Formula  Symmetry  Theory  Remark  Energy of mixing from HfZnIn2 and LaZnIn2 in the P4/mmm structure [meV/atom]
La2HfZn3In6  C2/m  WC  doubtful: it includes the strain energy of another functional's geometry  12.96